Simulation summary

When CuNi2(001) [I4_1/amd] (10.5 Å film) is calculated with vdW-DF2, the WF is 4.8 eV.